With r²SCAN+U, we obtain for Np₃ScK₄O₁₂ (C2/m, #12) a first-neighbor distance r(Np–O) of 2.01 Å, a first-neighbor distance r(Sc–O) of 2.16 Å and a first-neighbor distance r(K–O) of 2.95 Å.
With r2SCAN, we obtain for SrPt4Ga2Al (R-3m) a DOS at the Fermi level (SOC included) of 0.43 per eV per atom.
Calculations on K₄CsCl₅ (Immm, #71) with r²SCAN+rVV10 yield an energy above the hull (EAH) of 27 meV/atom, an E_coh of 3.37 eV per atom and a ρ_calc of 2.37 g/cm^3.
Calculations on Al₅Mg (P1, #1) with r2SCAN yield a shear modulus μ of 26.4 GPa, a Young's modulus of elasticity of 70.9 GPa, a Poisson coefficient of 0.34, a ρ_calc of 2.61 g/cm^3, a bulk modulus under hydrostatic loading of 75.0 GPa and an A^U of 0.76.
With r2SCAN, we obtain for α-Sn₄Ir a DOS at the Fermi level (SOC included) of 0.25 per eV per atom.
With r2SCAN, we obtain for In₆Co₄Mg (I4̄2m, #121) a density of electronic states at ε_F of 0.24 per eV per atom.
Calculations on Cd₄HgO₅ (C2/m, #12) with HSE06 yield a calculated energy gap of 0.3 eV.
Calculations on Ta₅Zr (Cmmm, #65) with r2SCAN yield a density of electronic states at ε_F of 1.40 per eV per atom.
With r²SCAN+U shifted to the HSE06 gap, we obtain for AmFeCaO₄ (Cmc2₁, #36) a zero-frequency electronic refractive index of 2.13, a high-frequency dielectric constant ε_∞ of 4.52, a real refractive index (589 nm) of 2.23, an optical birefringence (λ → ∞) of 0.080, a 589 nm birefringence of 0.117 and an Abbe coefficient of 9.6.
With r2SCAN, we obtain for Mg2ZrFeRh4 (P4/mmm) a ΔE_f of -0.6 eV per atom.
Calculations on ZnCu₂PdTi (P2₁/m, #11) with r2SCAN yield a m(Ti) of 0.16 μ_B.
With r2SCAN, we obtain for GaY₈P₃Se₄ (R3̄m, #166) a 400–700 nm absorption cross section per volume of a sphere in water in the small-particle limit of 14 μm²/μm³ and a 700–1350 nm absorption cross section per volume of a sphere in water in the small-particle limit of 13 μm²/μm³.
Calculations on Sn₄GaMg₄ (I4/mmm, #139) with r2SCAN yield a Ga 4s contribution to N(E_F) in states per eV per Ga atom of 0.10, a Ga 4p contribution to N(E_F) in states per eV per Ga atom of 0.34, a Sn 5s contribution to N(E_F) in states per eV per Sn atom of 0.069 and a Sn 5p contribution to N(E_F) in states per eV per Sn atom of 0.54.
Calculations on CuAg₂S₂ (Immm, #71) with r2SCAN yield an Ag-site V_zz of -11.1 ×10²¹ V/m², an electric field gradient asymmetry η at the silver nucleus of 0.83, a Cu-site V_zz of 1.90 ×10²¹ V/m², an electric field gradient asymmetry η at the copper nucleus of 0.39, a Cu quadrupolar coupling constant C_Q (absolute value) of 10.1 MHz and a frequency of the uppermost Cu NQR line of 5.17 MHz.
Calculations on AlNiMg₁₄O₁₆ (P4/mmm, #123) with r²SCAN+U shifted to the HSE06 gap yield a RI at 589 nm (polarization ⊥ c) of 1.76 and a refractive index along the c axis at 589 nm of 1.75.
With r2SCAN, we obtain for GaCuNiLa (R3m, #160) a mean Bader charge on lanthanum atoms of 1.39 e, a mean Bader charge on nickel atoms of -0.66 e, a mean Bader charge on copper atoms of -0.51 e and a mean Bader charge on gallium atoms of -0.22 e.
Calculations on NiSrBa (C2/m, #12) with r²SCAN+rVV10 yield a bulk modulus under hydrostatic loading of 12.5 GPa.
With r²SCAN+rVV10, we obtain for Mo₂NbTe₄Se₂ (R3m, #160) a mean Bader charge on niobium atoms of 1.54 e, a mean Bader charge on molybdenum atoms of 0.67 e, a mean Bader charge on tellurium atoms of -0.32 e and a mean Bader charge on selenium atoms of -0.81 e.
Calculations on Ir₂RhCoLa₆ (R3, #146) with r2SCAN yield a mean Bader charge on lanthanum atoms of 1.15 e, a mean Bader charge on cobalt atoms of -1.40 e, a mean Bader charge on rhodium atoms of -1.61 e and a mean Bader charge on iridium atoms of -1.93 e.
Calculations on Ta3AlN (Cmcm) with r2SCAN yield a C44 of 85.8 GPa, a C55 of 118 GPa and a C66 of 176 GPa.
Calculations on K2TlNpTe4 (P2/m) with r²SCAN+rVV10 yield an absolute value of the spin moment μ_S at the Np site (SOC included) of 3.33 μ_B.
Calculations on Pt₆SrB₄ (P3̄m1, #164) with r2SCAN yield a K_0 of 180 GPa.
Calculations on CdFeSnP₃O₁₂ (R3c, #161) with r²SCAN+U yield a ΔE_f of -2.2 eV per atom.
With r2SCAN, we obtain for Ir₂RhMn (P4/mmm, #123) a DOS at the Fermi level (SOC included) of 0.89 per eV per atom and an atomization energy per atom with SOC of 5.55 eV per atom.